Calculated properties

hexagonal BaF2 (barium fluoride) (P6_3/mmc, #194), pressurized to 4 GPa | r2SCAN | volumetric change: -5.478 %
YSc2Al3N6 (Cm) | PBEsol | ⟨d⟩ from the Al site to its 6 NNs: 2.158 angstrom
hexagonal HfCr6Ge6 (P6/mmm, #191) | PBE | largest local magnetic moment (spin contribution): 0.000 μ_B
tetragonal ordered RhIn0.25Al0.75 (P4/mmm, #123), (001) plane strained biaxially by -3%, remaining dimensions unchanged | LDA | average DOS within approximately ±0.2 eV of the Fermi level: 0.294 states/eV per atom
tetragonal Fe4NiGa5 (P4/mmm, #123) | PBEsol | calculated density: 8.848 g/cm^3 | average nearest-neighbor distance: 2.478 angstrom | cell length a: 2.884 angstrom | c-axis lattice parameter: 14.23 angstrom | ⟨d⟩ from the Ni site to its 8 NNs: 2.502 angstrom
SiTe2 (I4/mcm), at 4.5 GPa | PBEsol | average DOS within approximately ±0.2 eV of the Fermi level: 0.548 states/eV per atom
cubic CoPd7 (Fm-3m, #225) | PBEsol | net spin moment: 0.52 μB/atom
orthorhombic Cu2SnSeTe2 (Cmc2_1, #36), using the Cu2GeSeTe2 cell parameters | PBEsol | average DOS within approximately ±0.4 eV of the Fermi level: 0.271 states/eV per atom